Computed values

HfO2 in Pca21, Zr on Hf's site next to a vacancy of O, charge +1, spin 1/2, on the O site with 3 Hf at a mean 2.10 Å, about C1 symmetry, nucleus: Hf with 6 O at 2.01 to 2.22 Å, 3.92 Å from the atom with the most spin; r²SCAN on HSE06 geometries (remark: the electron may be partly the host's own; the isotropic part lacks core polarization); ¹⁷⁷Hf Fermi contact hyperfine interaction 49.5 MHz; ¹⁷⁷Hf dipolar HFC A_dip (A∥ = A_iso + 2A_dip) 6.94 MHz